Computed values

reaction Mo(CH2CHCH2)Cp(CO)2* → Mo(CH2CHCH2)Cp(CO)* + CO* on Mo(321) precovered with 1.8 CH2CHCH2 per nm², slab area 1.67 × 10⁻¹⁴ cm² per cell | harmonic transition-state theory on r2SCAN+rVV10//rev-vdW-DF2 (remark: the same calculation in rev-vdW-DF2 missed its lab check on clean surfaces' barriers; the layer rearranges into a higher form than its reference, and a lower one may exist; the search may have missed a lower arrangement of the layer; may be too fast, as any rise to the separated fragments isn't counted) | log10 of the reaction probability per collision from the gas (300 °C, if the layer doesn't block it) 0.0
breakdown of RhCl(PF₃)₂* into RhCl(PF₃)* and PF₃* on an Rh(111) surface carrying a preadsorbed Al layer of 11.4 atoms per nm², A = 1.57 nm² | harmonic transition-state theory on RPBE//rev-vdW-DF2 (remark: the surface itself rearranges; counts from the reactant's rearranged layer; the top may be too high, as its layer is in a higher form than the reactant's; the search may have missed a lower arrangement of the layer; may be too fast, as any rise to the separated fragments isn't counted) | log10 of the reaction probability per collision from the gas (300 °C) 0.0
the reaction SiH4* → SiH3* + H* on Si-terminated tetragonal MoSi2(112) precovered with 16.9 F per nm², 1.24 nm² cell | harmonic transition-state theory on RPBE//rev-vdW-DF2 (remark: the layer has a lower arrangement that the search missed; the surface itself rearranges; the layer rearranges into a higher form than its reference, and a lower one may exist; may include a further rebuilding of the surface) | log10 of the reaction probability per collision from the gas (300 °C, if the layer doesn't block it) -24.9
reaction Ru(CH3)Cp(CO)2* → RuCp(CO)2* + CH3* on Ru(0001) precovered with 6.3 CH3 per nm², slab area 1.59 × 10⁻¹⁴ cm² per cell | harmonic transition-state theory on optB88-vdW//rev-vdW-DF2 (remark: the same calculation in rev-vdW-DF2 missed its lab check on clean surfaces' barriers; the layer rearranges into a higher form than its reference, and a lower one may exist; the search may have missed a lower arrangement of the layer; any barrier to entering the layer is left out; may be too fast, as any rise to the separated fragments isn't counted) | log10 of the reaction probability per collision from the gas (300 °C, if the layer doesn't block it) -2.7
dissociation of AlH(CH<sub>3</sub>)<sub>2</sub>* into AlH(CH<sub>3</sub>)* and CH<sub>3</sub>* on the Al/Sc-terminated Al<sub>3</sub>Sc(111) surface precovered with 10.3 Sc atoms per nm², slab area 1.16 × 10⁻¹⁴ cm² per cell | harmonic transition-state theory on RPBE//rev-vdW-DF2 (remark: the program warned about an electronic state; further bonds break past the saddle) | log10 of the reaction probability per collision from the gas (300 °C) 0.0
the reaction CH3CH2OH* → CH2CH2OH* + H* on Ir(111) precovered with 1.9 (MeCp) per nm², 1.61 nm² cell | harmonic transition-state theory on RPBE//rev-vdW-DF2 (remark: any barrier to entering the layer is left out) | log10 of the reaction probability per collision from the gas (300 °C, if the layer doesn't block it) -17.5
the reaction Ta(CH3)3Cl2* → Ta(CH3)2Cl2* + CH3* on Al-terminated Al3Ta(110) precovered with 17.2 H per nm², 1.4 nm² cell | harmonic transition-state theory on RPBE//rev-vdW-DF2 (remark: the surface itself rearranges; the layer rearranges into a higher form than its reference, and a lower one may exist; the search may have missed a lower arrangement of the layer; may include a further rebuilding of the surface; any barrier to entering the layer is left out; only an estimate, as no saddle converged; may be too fast, as any rise to the separated fragments isn't counted; DFT didn't follow the whole path) | log10 of the reaction probability per collision from the gas (300 °C, if the layer doesn't block it) -22.4
the reaction SiH2Cl2* → SiHCl2* + H* on Si-terminated C54-TiSi2(111) precovered with 10.3 CH3 per nm², 1.36 nm² cell | harmonic transition-state theory on optB88-vdW//rev-vdW-DF2 (remark: the same calculation in rev-vdW-DF2 missed its lab check on clean surfaces' barriers; the layer has a lower arrangement that the search missed; the surface itself rearranges; counts from the reactant's rearranged layer; may include a further rebuilding of the surface; the barrier may be too low, as DFT didn't follow the whole path) | log10 of the reaction probability per collision from the gas (300 °C, if the layer doesn't block it) -15.5
reaction Cu(Me-amd)* → Cu* + Me-amd* on Al-terminated θ-CuAl2(001) precovered with 2.2 Me-amd per nm², 1.83 nm² cell, Me-amd: N,N'-dimethylacetamidinate | harmonic transition-state theory on optB88-vdW//rev-vdW-DF2 (remark: the same calculation in rev-vdW-DF2 missed its lab check on clean surfaces' barriers; the layer has a lower arrangement that the search missed; the saddle has no imaginary mode on a rigid slab; the surface itself rearranges; any barrier to entering the layer is left out; may be too fast, as any rise to the separated fragments isn't counted) | log10 of the reaction probability per collision from the gas (300 °C, if the layer doesn't block it) 0.0
reaction Co(acac)3* → Co(CH3C(O)CHC(CH2)O)(acac)2* + H* on Si-terminated CoSi2(111) precovered with 5.4 Cl per nm², 1.49 nm² cell, acac: acetylacetonate | harmonic transition-state theory on rev-vdW-DF2 (remark: this method missed its lab check on clean surfaces' barriers; any barrier to entering the layer is left out; may be too fast, as any rise to the separated fragments isn't counted) | log10 of the reaction probability per collision from the gas (300 °C, if the layer doesn't block it) -6.8
the reaction Ni(CH2CHCH2)(Cp)* → Ni(Cp)* + CH2CHCH2* on Ni/Si-terminated NiSi(111) precovered with 7.8 Ni per nm², 1.16 nm² cell | harmonic transition-state theory on optB88-vdW//rev-vdW-DF2 (remark: the same calculation in rev-vdW-DF2 missed its lab check on clean surfaces' barriers; the barrier may be far too high, as the top wasn't joined to the reactant; a lower path, on which other bonds change too, may exist; no saddle, as the path falls straight to the products; may be too fast, as any rise to the separated fragments isn't counted) | log10 of the reaction probability per collision from the gas (300 °C) 0.0
reaction SiHCl3* → SiHCl2* + Cl* on Si-terminated MnP-type RhSi(011) (axes b < a < c) precovered with 3.8 CH2CHCH2 per nm², slab area 1.58 × 10⁻¹⁴ cm² per cell | harmonic transition-state theory on r2SCAN+rVV10//rev-vdW-DF2 (remark: the same calculation in rev-vdW-DF2 missed its lab check on clean surfaces' barriers; the layer has a lower arrangement that the search missed; the layer rearranges into a higher form than its reference, and a lower one may exist; any barrier to entering the layer is left out; the saddle is mainly another motion than the bond's breaking; may be too fast, as any rise to the separated fragments isn't counted; further bonds break past the saddle) | log10 of the reaction probability per collision from the gas (300 °C, if the layer doesn't block it) -4.9
the reaction Al(N(CH3)2)3* → Al(N(CH3)2)2* + N(CH3)2* on Al/Ni-terminated NiAl(110) precovered with 3.0 CH2CHCH2 per nm², 1.64 nm² cell | harmonic transition-state theory on RPBE//rev-vdW-DF2 (remark: the layer rearranges into a higher form than its reference, and a lower one may exist; may be too fast, as any rise to the separated fragments isn't counted) | log10 of the reaction probability per collision from the gas (300 °C, if the layer doesn't block it) -16.4
Al(CH<sub>3</sub>)<sub>2</sub>Cl* → Al(CH<sub>3</sub>)Cl* + CH<sub>3</sub>* on the (110) face of IrAl, Al/Ir-terminated, with 7.8 CH<sub>3</sub> nm⁻² preadsorbed, slab area 1.02 × 10⁻¹⁴ cm² per cell | harmonic transition-state theory on RPBE//rev-vdW-DF2 (remark: the barrier may be too high, as the path starts above the reactants' lowest state; a structure isn't fully relaxed; may be too fast, as any rise to the separated fragments isn't counted) | log10 of the reaction probability per collision from the gas (300 °C, if the layer doesn't block it) -37.0
the reaction SiI2* → SiI* + I* on Si-terminated NbSi2(10-12) precovered with 15.6 Si per nm², 1.53 nm² cell | harmonic transition-state theory on RPBE//rev-vdW-DF2 (remark: the layer has a lower arrangement that the search missed; the surface itself rearranges; the layer is metastable) | log10 of the reaction probability per collision from the gas (300 °C) 0.0
reaction SiH3N(CH3)2* → N(CH3)2* + SiH3* on Ni-terminated δ-Ni2Si(100) (axes b < a < c) precovered with 5.7 Cl per nm², slab area 1.05 × 10⁻¹⁴ cm² per cell | harmonic transition-state theory on RPBE//rev-vdW-DF2 (remark: the layer rearranges into a higher form than its reference, and a lower one may exist; may be too fast, as any rise to the separated fragments isn't counted) | log10 of the reaction probability per collision from the gas (300 °C, if the layer doesn't block it) -15.0
the reaction Si3H8* → SiH3SiH2SiH2* + H* on Si-terminated PtSi(011) (axes b < a < c) precovered with 5.1 F per nm², 1.58 nm² cell | harmonic transition-state theory on rev-vdW-DF2 (remark: this method missed its lab check on clean surfaces' barriers; any barrier to entering the layer is left out) | log10 of the reaction probability per collision from the gas (300 °C, if the layer doesn't block it) -4.5
the reaction Al(C2H5)2(EtCp)* → Al(C2H5)(EtCp)* + C2H5* on Al-terminated Ni2Al3(10-11) | harmonic transition-state theory on RPBE//rev-vdW-DF2 | log10 of the reaction probability per collision from the gas (300 °C) -9.7
the reaction W(CH3)6* → W(CH3)5* + CH3* on Si-terminated tetragonal WSi2(112) precovered with 4.8 CH3 per nm², 1.24 nm² cell | harmonic transition-state theory on RPBE//rev-vdW-DF2 (remark: the layer rearranges into a higher form than its reference, and a lower one may exist; may be too fast, as any rise to the separated fragments isn't counted) | log10 of the reaction probability per collision from the gas (300 °C, if the layer doesn't block it) -23.4
reaction Al(CH3)2Cl* → Al(CH3)Cl* + CH3* on Al-terminated γ-TiAl(110) precovered with 17.5 F per nm², slab area 1.37 × 10⁻¹⁴ cm² per cell | harmonic transition-state theory on rev-vdW-DF2 (remark: this method missed its lab check on clean surfaces' barriers; the layer has a lower arrangement that the search missed; the barrier may be too high, as the path starts above the reactants' lowest state; the surface itself rearranges; the search may have missed a lower arrangement of the layer; may include a further rebuilding of the surface; any barrier to entering the layer is left out; DFT didn't follow the whole path; may be too fast, as any rise to the separated fragments isn't counted) | log10 of the reaction probability per collision from the gas (300 °C, if the layer doesn't block it) -4.2
dissociation of Co(CO)<sub>3</sub>(NO)* into Co(CO)<sub>3</sub>* and NO* on the Co/Si-terminated CoSi(100) surface precovered with 13.7 Si atoms per nm², slab area 1.17 × 10⁻¹⁴ cm² per cell | harmonic transition-state theory on rev-vdW-DF2 (remark: this method missed its lab check on clean surfaces' barriers; the surface itself rearranges; may be too fast, as any rise to the separated fragments isn't counted) | log10 of the reaction probability per collision from the gas (300 °C) 0.0